First-principles data

According to r²SCAN shifted to the HSE06 gap, CuRb₂Cl₂F₄ (I4/mmm, tetragonal) has an ordinary index no at 589 nm (E ⊥ c) of 1.59 and a refractive index along the c axis at 589 nm of 2.45.
According to DFT-r2SCAN, AgBi₃O₁₀P₂ (P1, triclinic) has an E(VB) − E(VB−1) of 0.60 eV.
At the DFT-r2SCAN level, SnAl₄Ag₃Ca₂ (P4̄m2, tetragonal) shows a position of the reflectivity dip of 720 nm and a reflectivity at the dip wavelength of 44 %.
At the DFT-r2SCAN level, Mg2AuZn3 (Fmmm) shows an Au 5d partial density of states at the Fermi level per eV per Au atom of 0.039 and a Zn 3d partial density of states at the Fermi level per eV per Zn atom of 0.004.